Computed values

Task: estimate the GGA-PBE result for Ca2Si3B (R32).
Answer: DOS within ~0.4 eV of EF 0.281 states/eV per atom

Task: estimate the r²SCAN result for NbTi3Si4 (Pmmm).
Answer: DOS within ~0.4 eV of EF 0.546 states/eV per atom

Task: estimate the r²SCAN result for CNNb2 (R-3m).
Answer: DOS within ~0.4 eV of EF 0.300 states/eV per atom

Task: estimate the rSCAN result for TaNbTiN3 (P-6m2).
Answer: DOS within ~0.4 eV of EF 0.349 states/eV per atom